Calculated properties

GGA-PBEsol predicts that a neutral S-site vacancy (VS) (site 1 of 2) in triclinic AuHgKS2 [P-1] (30-atom cell, chemical potentials of the pure elements) has a formation energy of 1.4 eV.

r2SCAN+SOC predicts that a neutral Ir-on-Zn antisite (site 3 of 4) in IrCuZn6 [Pmm2] (32-atom cell, from the pure elements) (remark: doubtful: it includes the strain energy of another functional's geometry) has a formation energy of 0.1 eV.

PET-MAD-S 1.6 (machine-learned potential) gives a neutral Rh-site vacancy (VRh) in rhombohedral IrRh [R-3m] (Rh-rich limit, 32-atom supercell) a formation energy of 1.8 eV.

LDA gives neutral antisite Mg on the Mo sublattice (MgMo) in monoclinic F5MgMo [C2/c] (28-atom cell, chemical potentials of the pure elements) (remark: not the ground state; doubtful: it includes the strain energy of another functional's geometry) a formation energy of -5.6 eV.

r2SCAN+SOC gives a neutral Au vacancy (6-fold site) in YAu5 [F-43m] (24-atom cell, Y-rich) (remark: doubtful: it includes the strain energy of another functional's geometry) a formation energy of -0.3 eV.

GGA-PBEsol gives a neutral Al-on-Ti antisite (site 1 of 2) in Ti2Ir2Co2ZnAl [P-4m2] (32-atom cell, from the pure elements) a formation energy of 0.2 eV.

r2SCAN+D4 predicts that a neutral native In interstitial (In(i)) in rhombohedral ordered In0.375Ga0.5Al0.125N [R3m] (48-atom cell, chemical potentials of the pure elements) (remark: doubtful: it includes the strain energy of another functional's geometry) has a formation energy of 5.1 eV.

r²SCAN gives a neutral Zn-site vacancy (VZn) (site 2 of 6) in monoclinic S4SeTeZn6 [Cm] (36-atom cell, chemical potentials of the pure elements) a formation energy of 2.4 eV.

TM gives a neutral Ni-on-Ir antisite (8-fold site) in Ir2RhNiAl4 [P4mm] (32-atom cell, from the pure elements) (remark: doubtful: it includes the strain energy of another functional's geometry) a formation energy of 0.8 eV.

MACE-MPA-0 (machine-learned potential) gives a neutral Au-on-Sn antisite (next to 4 Au and 8 Pd) in Pd7Au6Sn3 [P4/mmm] (32-atom cell, from the pure elements) a formation energy of 1.0 eV.

HSE gives a neutral Tl-site vacancy (VTl) in orthorhombic Bi3Cs4Tl [Pmm2] (32-atom cell, chemical potentials of the pure elements) (remark: doubtful: it includes the strain energy of another functional's geometry) a formation energy of 0.9 eV.

r2SCAN+D3(BJ)-ATM gives a neutral Li interstitial defect (Li(i)) in tetragonal ordered In0.4Al0.6As0.8Sb0.2 [I-4m2] (30-atom cell, chemical potentials of the pure elements) (remark: doubtful: it includes the strain energy of another functional's geometry) a formation energy of 0.4 eV.